First-principles data

[r²SCAN] InGa4P5 [Cm, no. 8], (0 1 0) facet, 7.8 Å film: mean distance to the nearest neighbour = 2.350 Å, distance between the film's outermost nuclei = 6.550 Å, shortest distance between two atoms = 2.314 Å
[GGA-PBEsol] ZrReSi [P-62m, no. 189], (10-10) facet, 6.0 Å film: mean distance to the nearest neighbour = 2.550 Å, distance between the film's outermost nuclei = 4.581 Å, shortest distance between two atoms = 2.406 Å